Calculated properties

RPBE + Boltzmann transport predicts that CrB-type ZrAl (Cmcm) (remark: the same calculation in r2SCAN missed its lab check) has a ρ_a(295 K), phonon-limited of 21.1 μΩ·cm, an electron-phonon resistivity at 295 K along [010] of 55.7 μΩ·cm, a phonon-limited electrical resistivity along c at 295 K of 46.8 μΩ·cm and a phonon-limited electrical resistivity at 295 K, averaged over directions of 34.6 μΩ·cm.

r2SCAN+SOC + Boltzmann transport predicts that bcc niobium (remark: the phonons aren't converged; the mean free path is too short for Boltzmann transport to be reliable) has a phonon-limited electrical resistivity at 295 K of 19.5 μΩ·cm, a phonon-limited electrical resistivity at 373 K of 24.9 μΩ·cm and a phonon-limited electrical resistivity at 673 K of 44.1 μΩ·cm.

RPBE + Boltzmann transport gives SrCu2Si2 (I4/mmm) (remark: the same calculation in r2SCAN missed its lab check) a ρ_a(295 K), phonon-limited of 12.5 μΩ·cm, a phonon-limited electrical resistivity along c at 295 K of 7.78 μΩ·cm and a phonon-limited electrical resistivity at 295 K, averaged over directions of 10.4 μΩ·cm.

RPBE + Boltzmann transport gives β-zirconium monosilicide (Cmcm) (remark: the same calculation in r2SCAN missed its lab check) a ρ_a(295 K), phonon-limited of 15.2 μΩ·cm, an electron-phonon resistivity at 295 K along [010] of 14.7 μΩ·cm, a phonon-limited electrical resistivity along c at 295 K of 11.5 μΩ·cm and a phonon-limited electrical resistivity at 295 K, averaged over directions of 13.6 μΩ·cm.

r2SCAN + Boltzmann transport with electron-phonon scattering predicts that Li2RhIn (F-43m) (remark: this method missed its lab check) has a phonon-limited electrical resistivity at 295 K of 8.14 μΩ·cm and an electron mean free path at 295 K, ρλ/ρ_ph of 13.1 nm.

PBEsol + Boltzmann transport predicts that hexagonal molybdenum phosphide (remark: the same calculation in r2SCAN missed its lab check) has a ρ_a(295 K), phonon-limited of 11.2 μΩ·cm, a phonon-limited electrical resistivity along c at 295 K of 8.16 μΩ·cm and a phonon-limited electrical resistivity at 295 K, averaged over directions of 9.95 μΩ·cm.

RPBE + Boltzmann transport predicts that C40 tantalum disilicide (remark: the same calculation in r2SCAN missed its lab check) has a ρ_a(295 K), phonon-limited of 42.1 μΩ·cm, a phonon-limited electrical resistivity along c at 295 K of 24.3 μΩ·cm and a phonon-limited electrical resistivity at 295 K, averaged over directions of 33.8 μΩ·cm.

RPBE + Boltzmann transport gives SrCu2Ga (R-3m) (remark: the same calculation in r2SCAN missed its lab check) a ρ_a(295 K), phonon-limited of 11.7 μΩ·cm, a phonon-limited electrical resistivity along c at 295 K of 77.0 μΩ·cm and a phonon-limited electrical resistivity at 295 K, averaged over directions of 16.3 μΩ·cm.

r2SCAN + Boltzmann transport predicts that fluorite-type PtAl2 (Fm-3m) (remark: this method missed its lab check) has a phonon-limited electrical resistivity at 295 K of 6.74 μΩ·cm, a phonon-limited electrical resistivity at 373 K of 8.77 μΩ·cm and a phonon-limited electrical resistivity at 673 K of 16.4 μΩ·cm.

r2SCAN + Boltzmann transport gives A15 Mo3Ge (Pm-3n) (remark: this method missed its lab check) a phonon-limited electrical resistivity at 295 K of 15.1 μΩ·cm, a phonon-limited electrical resistivity at 373 K of 19.6 μΩ·cm and a phonon-limited electrical resistivity at 673 K of 36.4 μΩ·cm.

RPBE + Boltzmann transport with electron-phonon scattering gives IrSn2 (Fm-3m) (remark: the same calculation in r2SCAN missed its lab check) a phonon-limited electrical resistivity at 295 K of 18.5 μΩ·cm and an electron mean free path at 295 K, ρλ/ρ_ph of 6.48 nm.

PBEsol + Boltzmann transport with electron-phonon scattering gives blue gold (AuIn2) (remark: the same calculation in r2SCAN missed its lab check) a phonon-limited electrical resistivity at 295 K of 7.58 μΩ·cm and an electron mean free path at 295 K, ρλ/ρ_ph of 14.7 nm.

RPBE + Boltzmann transport with electron-phonon scattering gives HfAu (P4/nmm) (remark: the same calculation in r2SCAN missed its lab check) a ρ_a(295 K), phonon-limited of 14.6 μΩ·cm, a phonon-limited electrical resistivity along c at 295 K of 26.4 μΩ·cm, an electron-phonon resistivity ρ_e-ph at 295 K (inverse of the orientationally averaged conductivity) of 17.2 μΩ·cm and an electron mean free path at 295 K, ρλ/ρ_ph of 8.73 nm.

r2SCAN + Boltzmann transport predicts that CsCl-type ScAl (remark: this method missed its lab check) has a phonon-limited electrical resistivity at 295 K of 14.5 μΩ·cm, a phonon-limited electrical resistivity at 373 K of 18.8 μΩ·cm and a phonon-limited electrical resistivity at 673 K of 35.4 μΩ·cm.

PBEsol + Boltzmann transport with electron-phonon scattering predicts that B2 LuRh (remark: the same calculation in r2SCAN missed its lab check; may not be converged) has a phonon-limited electrical resistivity at 295 K of 3.83 μΩ·cm and an electron mean free path at 295 K, ρλ/ρ_ph of 37.9 nm.

r2SCAN + Boltzmann transport predicts that Ni2In3 (P-3m1) (remark: this method missed its lab check) has a ρ_a(295 K), phonon-limited of 6.38 μΩ·cm, a phonon-limited electrical resistivity along c at 295 K of 9.38 μΩ·cm and a phonon-limited electrical resistivity at 295 K, averaged over directions of 7.14 μΩ·cm.

PBEsol + Boltzmann transport gives D019 Al3Y (remark: the same calculation in r2SCAN missed its lab check) a ρ_a(295 K), phonon-limited of 24.1 μΩ·cm, a phonon-limited electrical resistivity along c at 295 K of 11.5 μΩ·cm and a phonon-limited electrical resistivity at 295 K, averaged over directions of 17.7 μΩ·cm.

PBEsol + Boltzmann transport predicts that δ-Ni3Sb (in the setting with a < b) (remark: the same calculation in r2SCAN missed its lab check) has a ρ_a(295 K), phonon-limited of 8.39 μΩ·cm, an electron-phonon resistivity at 295 K along [010] of 15.0 μΩ·cm, a phonon-limited electrical resistivity along c at 295 K of 11.3 μΩ·cm and a phonon-limited electrical resistivity at 295 K, averaged over directions of 10.9 μΩ·cm.

RPBE + Boltzmann transport with electron-phonon scattering gives CsCl-type LiAg (Pm-3m) (remark: the same calculation in r2SCAN missed its lab check) a phonon-limited electrical resistivity at 295 K of 7.35 μΩ·cm and an electron mean free path at 295 K, ρλ/ρ_ph of 14.5 nm.

RPBE + Boltzmann transport gives Al2NiSc (Cmcm) (remark: the same calculation in r2SCAN missed its lab check) a ρ_a(295 K), phonon-limited of 13.4 μΩ·cm, an electron-phonon resistivity at 295 K along [010] of 24.0 μΩ·cm, a phonon-limited electrical resistivity along c at 295 K of 28.1 μΩ·cm and a phonon-limited electrical resistivity at 295 K, averaged over directions of 19.7 μΩ·cm.

r2SCAN + Boltzmann transport predicts that tantalum (Ta) (Im-3m) (remark: the mean free path is too short for Boltzmann transport to be reliable) has a phonon-limited electrical resistivity at 295 K of 13.9 μΩ·cm, a phonon-limited electrical resistivity at 373 K of 17.8 μΩ·cm and a phonon-limited electrical resistivity at 673 K of 32.4 μΩ·cm.

RPBE + Boltzmann transport gives tetragonal yttrium dicarbide (I4/mmm) (remark: the same calculation in r2SCAN missed its lab check) a ρ_a(295 K), phonon-limited of 21.7 μΩ·cm, a phonon-limited electrical resistivity along c at 295 K of 11.6 μΩ·cm and a phonon-limited electrical resistivity at 295 K, averaged over directions of 16.8 μΩ·cm.

r2SCAN + Boltzmann transport with electron-phonon scattering gives ZrTi2O (Cmmm) (unit cell chosen so that c < a < b) (remark: this method missed its lab check) a ρ_a(295 K), phonon-limited of 21.4 μΩ·cm, an electron-phonon resistivity at 295 K along [010] of 31.8 μΩ·cm, a phonon-limited electrical resistivity along c at 295 K of 38.8 μΩ·cm, an electron-phonon resistivity ρ_e-ph at 295 K (inverse of the orientationally averaged conductivity) of 28.9 μΩ·cm and an electron mean free path at 295 K, ρλ/ρ_ph of 5.15 nm.

PBEsol + Boltzmann transport predicts that CaNi2Ge2 (I4/mmm) (remark: the same calculation in r2SCAN missed its lab check) has a ρ_a(295 K), phonon-limited of 18.6 μΩ·cm, a phonon-limited electrical resistivity along c at 295 K of 15.3 μΩ·cm and a phonon-limited electrical resistivity at 295 K, averaged over directions of 17.4 μΩ·cm.